(V_As + H) near the interface of cation-terminated In0.5Ga0.5As(001) with overlying Al2O3, 7.9 Å into the In0.5Ga0.5As from interface 1, the upper cation-terminated (001) face of In0.5Ga0.5As against Al2O3 by TASK (remark: one site in one model; shallow levels aren't counted) -> stable charge state for EF from EV to EC in In0.5Ga0.5As 0.00 e